First-principles data

DFT-LDA run on CrMg6 (No. 225) (remark: not the ground state) finished: magnetic moment per atom = 0.48 μ_B/atom
r²SCAN+SOC run on ZnNiPd6 (P4/mmm) finished: magnetic moment per atom = 0.28 μ_B/atom
AM05 run on NbMnPd6 (No. 123), at 10 GPa finished: magnetic moment per atom = 0.57 μ_B/atom
r²SCAN run on Na2ScTiO4 (No. 10), fixed Na2ScCrO4 cell finished: magnetic moment per atom = 0.12 μ_B/atom
rev-vdW-DF2 run on TiVSn2S8 (No. 10), ε_biax = +2% in the (001) plane, all other strains zero finished: magnetic moment per atom = 0.05 μ_B/atom
r²SCAN run on Ti3RuCoCu (I4/mmm), I4/mmm order with 100% unlike pairs finished: magnetic moment per atom = 0.08 μ_B/atom
r²SCAN+rVV10 run on Ti2CrMo (No. 123), fixed V2CrMo cell finished: magnetic moment per atom = 0.58 μ_B/atom
GGA-PBEsol run on Pb2RuTaO6 (No. 123), ε_biax = +2% in the (110) plane finished: magnetic moment per atom = 0.10 μ_B/atom
HSE run on GdCoPbSi2 (Aem2), at 10 GPa finished: magnetic moment per atom = 1.40 μ_B/atom
DFT-LDA run on RhNi7 (No. 225) finished: magnetic moment per atom = 0.59 μ_B/atom
GGA-PBEsol run on Hf2Fe2In (No. 127) finished: magnetic moment per atom = 0.50 μ_B/atom
PBEsol+SOC run on Fe2AgGa3 (P4/mmm), spins alternating (110) planes finished: magnetic moment per atom = 0.00 μ_B/atom
MS-PBEl run on BaAg2CuF8 (I-4) finished: magnetic moment per atom = 0.08 μ_B/atom
rSCAN run on Co3Pt2 (No. 164), ε_biax = -0.75% in the (0001) plane finished: magnetic moment per atom = 1.14 μ_B/atom
GGA-PBEsol run on lithium chromite (No. 12), ε_biax = +1.5% in the (001) plane finished: magnetic moment per atom = 0.00 μ_B/atom
r²SCAN run on KMoOsO6 (No. 162) (remark: doubtful) finished: magnetic moment per atom = 0.09 μ_B/atom
r²SCAN+rVV10 run on ordered ScZr0.5Ti0.5Co2 (No. 123), ε_biax = +3.6% in the (100) plane, all other strains zero (remark: doubtful) finished: magnetic moment per atom = 0.28 μ_B/atom
HSE run on Sc2CoPb (No. 123) (remark: doubtful) finished: magnetic moment per atom = 0.18 μ_B/atom
GGA-PBEsol run on ErMoO4 (No. 141) finished: magnetic moment per atom = 0.36 μ_B/atom
WC run on manganese tetraboride (No. 71) finished: magnetic moment per atom = 0.10 μ_B/atom
GGA-PBEsol run on Ni2FeAl (No. 225) finished: magnetic moment per atom = 0.82 μ_B/atom
OFR2 run on Zr3IrCo2 (No. 164) (remark: not the ground state; doubtful) finished: magnetic moment per atom = 0.46 μ_B/atom
GGA-PBEsol run on Tm3PbC (No. 221) finished: magnetic moment per atom = 0.95 μ_B/atom
GGA-PBEsol run on Fe4ZnGa3 (No. 166), uniaxial [1-100] strain of -2.4% finished: magnetic moment per atom = 0.50 μ_B/atom
v2-sregTM run on Hf5MoCo4 (No. 123), +3% shear, axes [100] and [001] finished: magnetic moment per atom = 0.33 μ_B/atom
GGA-PBEsol run on CrCoPt6 (No. 99), ε_biax = -1% in the (001) plane finished: magnetic moment per atom = 0.00 μ_B/atom
r²SCAN run on Ta3FeNi (No. 67) finished: magnetic moment per atom = 0.34 μ_B/atom
HSE run on Fe3Co3Pt2 (No. 69), ε_biax = -1.5% in the (010) plane (remark: doubtful: the cells may be in different spin or electronic states, so their differences needn't come from the stated change) finished: magnetic moment per atom = 1.99 μ_B/atom
HSE run on Fe3Ir2PdNi6 (No. 25) finished: magnetic moment per atom = 1.38 μ_B/atom
GGA-PBEsol run on Rh5Fe (P4/mmm) finished: magnetic moment per atom = 0.00 μ_B/atom
GGA-PBEsol run on Mn3CuAl4 (Pmmm), -1.2% biaxial strain in the (001) plane finished: magnetic moment per atom = 0.63 μ_B/atom
GGA-PBEsol run on VNi2Si2 (No. 139) finished: magnetic moment per atom = 0.19 μ_B/atom